Simulation summary

CoRu2 [No. 225] | optB88-vdW (remark: doubtful: it includes the strain energy of another functional's geometry) | ΔEf: 0.73 eV atom⁻¹
As2Ga3P [No. 8] | revPBE | ΔEf: -0.37 eV atom⁻¹
NaNbO6Sb2 [No. 99] | SevenNet-0+D3(BJ) (machine-learned potential) | ΔEf: -1.70 eV atom⁻¹
B5InP6 [No. 38] | LDA (remark: doubtful: it includes the strain energy of another functional's geometry) | ΔEf: 0.34 eV atom⁻¹
Pb3Si [No. 115] | PBEsol | ΔEf: 0.42 eV atom⁻¹
C6PbSi5 [No. 156] | PBEsol+D3 (remark: doubtful: it includes the strain energy of another functional's geometry) | ΔEf: 0.18 eV atom⁻¹
N5Nb4Ta [No. 8] | r2SCAN | ΔEf: -1.38 eV atom⁻¹
W8CoPtSi2 [P422] | PBEsol | ΔEf: -0.11 eV atom⁻¹
As4In5P [No. 160] | WC (remark: doubtful: it includes the strain energy of another functional's geometry) | ΔEf: -0.20 eV atom⁻¹
GeTiO4 [F-43m] | MACE-MPA-0 (machine-learned potential) | ΔEf: -2.46 eV atom⁻¹
delafossite AlCuO2 [No. 166] | PBE | ΔEf: -2.08 eV atom⁻¹
NaSeH [Pbcm] | PBEsol | ΔEf: -0.57 eV atom⁻¹; vs experiment: NaSeH (II, R-3m): formation enthalpy = -27.8 kcal/mol
CdO2Zn [No. 26] | MACE-MPA-0 (machine-learned potential) | ΔEf: -1.35 eV atom⁻¹
CdI6Pb2 [No. 156] | LDA (remark: doubtful: it includes the strain energy of another functional's geometry) | ΔEf: -0.92 eV atom⁻¹
orthorhombic GeNi2 | SCAN (remark: doubtful: it includes the strain energy of another functional's geometry) | ΔEf: -0.31 eV atom⁻¹; vs experiment: formation enthalpy = -26.3 kcal/mol (298 K)
BiCl3, freestanding sheet | SevenNet-0 (machine-learned potential) | ΔEf: -1.08 eV atom⁻¹
GeSiSn2 [No. 12] | vdW-DF-cx | ΔEf: 0.11 eV atom⁻¹
CrLuO3 [No. 167] | r2SCAN (remark: doubtful: it includes the strain energy of another functional's geometry) | ΔEf: -3.19 eV atom⁻¹
AlLaNi [No. 189] | PBE | ΔEf: -0.52 eV atom⁻¹
Ag2BiNi6Sb [No. 25] | MACE-MPA-0 (machine-learned potential) | ΔEf: 0.21 eV atom⁻¹
NiAs-type TiAs [P63/mmc], started as NiAs type | PBE | ΔEf: -0.91 eV atom⁻¹
MoS5Sn [No. 31] | PBEsol | ΔEf: -0.15 eV atom⁻¹
SnW3O8 [R-3] | PBEsol | ΔEf: -1.75 eV atom⁻¹
In3GaP4 [P-43m] | rSCAN | ΔEf: -0.39 eV atom⁻¹